SevenNet-0 (machine-learned potential) run on CoFeBeSi(110) (space group F-43m), slab thickness = 7.5 Å finished: surface energy = 1.97 J/m2
PET-OMat-S (machine-learned potential) run on Ag(0001) (space group R-3m), slab thickness = 4.9 Å finished: surface energy = 0.70 J/m2; vs observed: Ag (Fm-3m): mean surface energy = 1.14 J/m²
PBEsol run on Fe5Mn(100) (space group P2/m), slab thickness = 4.8 Å finished: net magnetic moment = 1.85 μB/atom
PBEsol run on SnCdRh2 (space group Fm-3m) finished: lattice constant a = 6.364 Å